- Al3P2As in P3m1, (11-20) surface, 9.8 Å film: PBE+D3(BJ) (remark: doubtful: it includes the strain energy of another functional's geometry) surface energy γ 1.1 J/m2
- Al3Ga2N6Sc in C2/m, no. 12, (0 1 0)-oriented surface, 4.5 Å thick film: MACE-MPA-0+D3(BJ) (machine-learned potential) surface energy γ 2.9 J/m2